According to rev-vdW-DF2, SiH4 adsorbed on Si-terminated MnP-type RhSi(011) (axes b < a < c) precovered with 15.2 Si per nm² (surface cell area 1.58 nm²) has an internal Si-H bond length of the adsorbate of 1.49 Å.

According to rev-vdW-DF2, Si2H6 on Rh(111) with 1.3 hfac nm⁻² preadsorbed (1.57 nm² cell, hfac: hexafluoroacetylacetonate) (remark: it may split as it lands) has an internal Si-H bond length of the adsorbate of 1.49 Å and an internal Si-Si bond length of the adsorbate of 2.35 Å.